Simulation summary

N(CH3)2 adlayer on Si-terminated NbSi2(10-12) (slab cell with a surface area of 1.53 nm²) was studied in r²SCAN+rVV10//rev-vdW-DF2 (remark: not checked against measurements; the surface itself rearranges), where its integral formation energy per adsorbate at 4.6 nm⁻² coverage, vs. CH4(g), NH3(g) and H2(g) equals 1.25 eV, its integral formation energy per adsorbate at 5.2 nm⁻² coverage, vs. CH4(g), NH3(g) and H2(g) equals 1.41 eV and its integral formation energy per adsorbate at 5.9 nm⁻² coverage, vs. CH4(g), NH3(g) and H2(g) equals 1.59 eV.
Within optB88-vdW//rev-vdW-DF2, F-covered NiSi(111) surface with Ni/Si termination (atomic F adlayer) (slab cell with a surface area of 1.16 nm²) (remark: not checked against measurements; the surface itself rearranges; at best metastable in rev-vdW-DF2; lies above a mixture of thinner and denser layers in rev-vdW-DF2; may be far too high, as forms that rebuild the surface were set aside) is found to have an average formation energy per adsorbate at a coverage of 13.0 nm⁻², relative to gas-phase F2 of -3.79 eV.
Within optB88-vdW//rev-vdW-DF2, CN adsorbed on Hf/N-terminated HfN(100) (slab cell with a surface area of 1.03 nm²) (remark: not checked against measurements) is found to have an integral formation energy per adsorbate at 8.8 nm⁻² coverage, vs. CH4(g), NH3(g) and H2(g) of 1.90 eV and an integral formation energy per adsorbate at 11.7 nm⁻² coverage, vs. CH4(g), NH3(g) and H2(g) of 2.46 eV.
NH2 adsorbed on Al/Sc-terminated Al3Sc(111) (slab cell with a surface area of 1.16 nm²) was studied in optB88-vdW//rev-vdW-DF2 (remark: not checked against measurements), where its mean reaction energy per adsorbate for forming the adlayer from NH3(g) and H2(g), at 0.9 nm⁻² equals -1.10 eV, its mean reaction energy per adsorbate for forming the adlayer from NH3(g) and H2(g), at 3.4 nm⁻² equals -1.10 eV, its mean reaction energy per adsorbate for forming the adlayer from NH3(g) and H2(g), at 5.2 nm⁻² equals -1.01 eV, its mean reaction energy per adsorbate for forming the adlayer from NH3(g) and H2(g), at 6.9 nm⁻² equals -0.97 eV, its mean reaction energy per adsorbate for forming the adlayer from NH3(g) and H2(g), at 8.6 nm⁻² equals -0.95 eV and its mean reaction energy per adsorbate for forming the adlayer from NH3(g) and H2(g), at 10.3 nm⁻² equals -0.93 eV.
Within optB88-vdW//rev-vdW-DF2, CH3CH(CH2)CH3 adlayer on Al-terminated Al3Ti(110) (slab cell with a surface area of 1.4 nm²) (remark: not checked against measurements; lies above a mixture of thinner and denser layers in rev-vdW-DF2) is found to have a mean reaction energy per adsorbate for forming the adlayer from CH4(g) and H2(g), at 1.4 nm⁻² of 2.13 eV and a mean reaction energy per adsorbate for forming the adlayer from CH4(g) and H2(g), at 2.1 nm⁻² of 2.11 eV.
a layer of CH3O adsorbed on the silicon-terminated (10-11) face of hexagonal-phase MoSi2 (slab cell with a surface area of 1.07 nm²) was studied in RPBE//rev-vdW-DF2 (remark: not checked against measurements; the surface itself rearranges; at best metastable in rev-vdW-DF2), where its integral formation energy per adsorbate at 9.4 nm⁻² coverage, vs. CH4(g), H2O(g) and H2(g) equals 1.04 eV.
an adlayer of CH3C on Si-terminated C49-TiSi2(021) (axes a < c < b) (1.36 nm² cell) was studied in RPBE//rev-vdW-DF2 (remark: not checked against measurements), where its mean reaction energy per adsorbate for forming the adlayer from CH4(g) and H2(g), at 0.7 nm⁻² equals 2.07 eV, its mean reaction energy per adsorbate for forming the adlayer from CH4(g) and H2(g), at 3.7 nm⁻² equals 2.12 eV, its mean reaction energy per adsorbate for forming the adlayer from CH4(g) and H2(g), at 5.2 nm⁻² equals 2.38 eV, its mean reaction energy per adsorbate for forming the adlayer from CH4(g) and H2(g), at 7.4 nm⁻² equals 2.69 eV and its mean reaction energy per adsorbate for forming the adlayer from CH4(g) and H2(g), at 8.1 nm⁻² equals 2.92 eV.
CH-covered Ni(111) (slab cell with a surface area of 0.85 nm²) was studied in RPBE//rev-vdW-DF2 (remark: not checked against measurements), where its mean reaction energy per adsorbate for forming the adlayer from CH4(g) and H2(g), at 14.2 nm⁻² equals 1.99 eV, its mean reaction energy per adsorbate for forming the adlayer from CH4(g) and H2(g), at 15.3 nm⁻² equals 2.08 eV, its mean reaction energy per adsorbate for forming the adlayer from CH4(g) and H2(g), at 16.5 nm⁻² equals 2.19 eV and its mean reaction energy per adsorbate for forming the adlayer from CH4(g) and H2(g), at 18.9 nm⁻² equals 2.39 eV.
Within optB88-vdW//rev-vdW-DF2, an adlayer of atomic N on N-terminated ε-TaN(10-11) (slab cell with a surface area of 1.12 nm²) (remark: not checked against measurements; the surface itself rearranges; at best metastable in rev-vdW-DF2; a forced packing, past saturation; may be far too high, as forms that rebuild the surface were set aside) is found to have an average formation energy per adsorbate at a coverage of 12.5 nm⁻², relative to gas-phase N2 of 0.97 eV.
an adlayer of (CH3)3CN on Si-terminated TaSi2(10-12) (1.53 nm² cell) was studied in RPBE//rev-vdW-DF2 (remark: not checked against measurements; the surface itself rearranges; may be far too high, as forms that rebuild the surface were set aside), where its integral formation energy per adsorbate at 4.6 nm⁻² coverage, vs. CH4(g), NH3(g) and H2(g) equals 5.08 eV.
Within optB88-vdW//rev-vdW-DF2, an adlayer of atomic O on Ir(111) (1.03 nm² cell) is found to have an average formation energy per adsorbate at a coverage of 13.6 nm⁻², relative to gas-phase O2 of -1.30 eV.
an adlayer of acac on Mo(110) (1.12 nm² cell, acac: acetylacetonate) was studied in r²SCAN+rVV10//rev-vdW-DF2 (remark: not checked against measurements; a forced packing, past saturation), where its integral formation energy per adsorbate at 4.5 nm⁻² coverage, vs. CH4(g), H2O(g) and H2(g) equals 4.21 eV.
Mo5Si3(110)-Si surface carrying an atomic I adlayer (slab cell with a surface area of 1.01 nm²) was studied in rev-vdW-DF2 (remark: not checked against measurements), where its average formation energy per adsorbate at a coverage of 7.0 nm⁻², relative to gas-phase I2 equals -1.47 eV, its average formation energy per adsorbate at a coverage of 8.0 nm⁻², relative to gas-phase I2 equals -1.28 eV and its average formation energy per adsorbate at a coverage of 9.0 nm⁻², relative to gas-phase I2 equals -1.02 eV.
O-covered RhAl(110) surface with Al/Rh termination (atomic O adlayer) (slab cell with a surface area of 1.01 nm²) was studied in r²SCAN+rVV10//rev-vdW-DF2 (remark: not checked against measurements; the surface itself rearranges; at best metastable in rev-vdW-DF2; lies above a mixture of thinner and denser layers in rev-vdW-DF2; may be far too high, as forms that rebuild the surface were set aside), where its average formation energy per adsorbate at a coverage of 13.8 nm⁻², relative to gas-phase O2 equals -2.68 eV.
Within r²SCAN+rVV10//rev-vdW-DF2, a SiH3 overlayer on the Si-terminated (011) face of IrSi (b < a < c axis setting) (slab cell with a surface area of 1.57 nm²) (remark: not checked against measurements; at best metastable in rev-vdW-DF2) is found to have a mean reaction energy per adsorbate for forming the adlayer from SiH4(g) and H2(g), at 0.6 nm⁻² of -1.68 eV, a mean reaction energy per adsorbate for forming the adlayer from SiH4(g) and H2(g), at 5.7 nm⁻² of -1.29 eV and a mean reaction energy per adsorbate for forming the adlayer from SiH4(g) and H2(g), at 6.4 nm⁻² of -1.17 eV.
CH3C adsorbed on Al/Ir-terminated IrAl(110) (slab cell with a surface area of 1.02 nm²) was studied in r²SCAN+rVV10//rev-vdW-DF2 (remark: not checked against measurements; at best metastable in rev-vdW-DF2; a forced packing, past saturation; lies above a mixture of thinner and denser layers in rev-vdW-DF2), where its mean reaction energy per adsorbate for forming the adlayer from CH4(g) and H2(g), at 10.8 nm⁻² equals 3.05 eV.